Compound; Space group; Case; Functional; Remark; Result
the reaction HCN* → CN* + H* on W(110); -; -; RPBE//rev-vdW-DF2; not checked against measurements; ΔE of reaction with adsorbates at infinite separation -0.04 eV
OH-covered amorphous InGaZnO4 (6.9 nm⁻²); -; etch step HBr(g) → Br (held as an anion, near the surface but with no covalent bond to it) + H (on 1 O) (HBr splitting its H-Br bond, starting over Ga and O), 1.16 nm² cell; ωB97M-V//r²SCAN+rVV10; "not checked against measurements; one patch of a glass that a learned potential made; the surface is metastable, as it has a lower form"; energy of the product relative to the separated reactants -1.30 eV
the gas-phase dissociation Co(CO)2(NO)(PH3)⁻ → Co(CO)2(PH3)⁻ + NO; -; -; ωB97M-V//ωB97X-D3(BJ); "not checked against measurements; the double hybrid and the other functionals disagree; spin-contaminated"; fragmentation energy at 0 K 1.68 eV
SiC (silicon carbide); P6_3mc, hexagonal; B_C at the (4,4) quadruple Shockley stacking fault (4SSF) on (0001), 4H polytype, Zhdanov numbers counted towards the Si face, charge -1, relative to its cubic site in the bulk on the polar fault's lower-energy side; PBEsol on rescaled r²SCAN geometries (VASP); "not checked against measurements; uncertain by about 0.01 eV from the potential step across the fault"; "E_seg (hexagonal stacking, 0.9 Å from the fault midplane toward the cation face) 0.198 eV; site energy E_site in cubic (ABC) stacking at a distance of 1.6 Å from the central plane of the fault in the anion-face direction 0.134 eV"